GeSnSi2O8 (P2/m); PBE+D3; mean electron effective mass 0.27 m_e
BiSb$_{3}$Se$_{3}$Te$_{3}$, neutral vacancy on the Se sublattice (next to 1 Bi and 5 Sb) in a sheet, 20 atoms/cell; GGA-PBEsol (remark: doubtful); electron affinity 4.13 eV
CoPtSi$_{4}$ (No. 166), Ga incorporated on the Pt sublattice, 25% Ga doping; GGA-PBE; density of states within about 0.4 eV of the Fermi level 0.282 states/eV per atom
Li$_{2}$AuGa (No. 216), Ge incorporated on the Ga sublattice, substitution level 1/8; r²SCAN; lattice constant a 6.160 Å; mean distance from the doped site to its 8 nearest neighbours 2.666 Å; change in volume per atom -0.134 %
zinc-blende GaAs (F-43m), neutral As vacancy, 32-atom cell; HSE; computed widest gap near the Fermi level 1.042 eV; computed gap between filled and empty levels 0.000 eV; vs expt.: undoped GaAs (cubic, F-43m): band gap 1.4 eV (298 K)
NbWS$_{4}$ (No. 59), neutral vacancy on the W sublattice, 24-atom cell, chemical potentials of the pure elements; PBE+D3(BJ); formation energy 5.43 eV
delafossite CuInO$_{2}$ (11$\bar{2}$0) surface (No. 166), slab thickness = 6.7 Å; SevenNet-0 (machine-learned potential); surface energy 0.72 J/m2
2H-SnS$_{2}$ (No. 164), two-dimensional structure, number of layers: 2; r2SCAN+D3(BJ); hole mass (harmonic mean over directions) 0.453 m_e
TiSnSe$_{4}$ (No. 31), two-dimensional structure, number of layers: 2; optB88-vdW; work function 5.96 eV
Ga3Al2As5 (R3m), neutral Ga vacancy (site 3 of 3), 40-atom cell; GGA-PBEsol (remark: doubtful); net spin moment of the cell 0.218 μB; largest spin moment on one atom 0.041 μB
ordered Ge$_{0.75}$Si$_{0.25}$O$_{2}$ (No. 10), N incorporated on the O sublattice (site 3 of 4), 12.5% N doping; GGA-PBE; net spin moment of the cell 1 μB
Tl3SbS3 (R3m), Te substituting for S, 1 in 12; r²SCAN; lattice constant a 9.781 Å; lattice constant c 7.562 Å; mean distance from the doped site to its nearest neighbour 2.811 Å; change in volume per atom 2.700 %
ZrTiInN (No. 187), neutral vacancy on the In sublattice (next to 6 In and 6 Ti), 32 atoms/cell; GGA-PBEsol; density of states within about 0.4 eV of the Fermi level 0.569 states/eV per atom
ZrSiO4 (I-4m2), (100) surface, 5.6 Å film; GGA-PBE; ionization energy 5.84 eV
RhPt (R-3m), (11-20) surface, 9.5 Å film; GGA-PBE (remark: doubtful: it includes the strain energy of another functional's geometry); surface energy 2.11 J/m2
BiSbSe$_{3}$ (No. 160), two-dimensional structure, 1L nanosheet; r²SCAN (remark: doubtful); electron affinity 4.82 eV